* La₄BiTe₇ (P-42m, no. 111): Meep, on r2SCAN+rVV10 ER of the wire-grid polarizer (WGP) at 365 nm 28.2 dB, 365 nm transmittance as a wire-grid polarizer 66 %
* Ba6Ni25S27 (Pm-3m): Meep, on r2SCAN ER of the wire-grid polarizer (WGP) at 365 nm 7.6 dB, 365 nm transmittance as a wire-grid polarizer 70 %
* Fe2Rh5Ge (P4/mmm): Meep, on r2SCAN ER of the wire-grid polarizer (WGP) at 365 nm 30.8 dB, 365 nm transmittance as a wire-grid polarizer 70 %
* Th₂Co₆B (Fm-3m, no. 225): Meep, on r2SCAN ER of the wire-grid polarizer (WGP) at 365 nm 43.3 dB, 365 nm transmittance as a wire-grid polarizer 62 %
* CoNiSi₄ (R-3m, no. 166): Meep, on r2SCAN ER of the wire-grid polarizer (WGP) at 365 nm 36.2 dB, 365 nm transmittance as a wire-grid polarizer 63 %
* NaCaBi₂ (P4/mmm, no. 123): Meep, on r2SCAN ER of the wire-grid polarizer (WGP) at 365 nm 16.1 dB, 365 nm transmittance as a wire-grid polarizer 65 %
* Mn3CoSi4 (R3): Meep, on r2SCAN ER of the wire-grid polarizer (WGP) at 365 nm 26.7 dB, 365 nm transmittance as a wire-grid polarizer 66 %
* TiMnAs2 (P-3m1): Meep, on r2SCAN ER of the wire-grid polarizer (WGP) at 365 nm 28.6 dB, 365 nm transmittance as a wire-grid polarizer 65 %